Computed values

## gas-phase reaction Ir(hfac)(C2H4)2 → Ir(hfac)(C2H4) + C2H4, hfac: hexafluoroacetylacetonato
a collision-limit estimate on ωB97M-V//PBE0-D3(BJ) results
remark: not checked against measurements
log10 of an upper bound on the high-pressure rate constant in s⁻¹ (200 °C): -5.7
log10 of an upper bound on the high-pressure rate constant in s⁻¹ (300 °C): -1.3
log10 of an upper bound on the high-pressure rate constant in s⁻¹ (400 °C): 1.7